Calculated properties

Compound, Space group, Case, Method, Remark, Result
HgMgSbBr, R3m, -, GGA-PBEsol, -, atomic volume 34.6 Å³ per atom
ZnSiN2, P-6m2, on the lattice of ZnGeN2, rev-vdW-DF2, -, ⟨dNN⟩ 1.904 Å; mean distance between the silicon site and the 3 closest atoms 1.904 Å
Pb3NSb, Pm-3m, -, DFT-LDA, without LO-TO splitting, highest phonon wavenumber at q = 0 (without LO–TO splitting) 83 cm-1
GaIn3AsSb3, Cm, "+1.5% uniaxial strain along [100], other dimensions held", PET-OMat-S (machine-learned potential), -, strain energy per atom 1.739 meV/atom; uniaxial stress σ (positive in tension) 1.114 GPa
Ta2Si3C5, I-4m2, +0.8% biaxial strain in the (001) plane, GGA-PBEsol, -, atomic volume 12.0 Å³ per atom
WSTe, R3m, at 2 GPa, PBE+D3(BJ), -, wavenumber of the lowest-lying optical phonon at the Brillouin zone centre (negative if imaginary) 154.9 cm-1; average high-frequency dielectric constant 15.73; zero-frequency electronic refractive index (directional average) 3.966
ordered Hf0.5Zr0.5O2, Pc, "+1% uniaxial strain along [100], other dimensions held", PBE0@PBE, -, calculated direct band gap 6.478 eV
Ti3SrBa2O9, Pm, "+2.4% biaxial strain in the (001) plane, other dimensions held", r²SCAN, -, ⟨dNN⟩ 2.072 Å; shortest Ba–neighbor distance in the first coordination shell 2.793 Å; longest Ba bond length in the first coordination shell 2.988 Å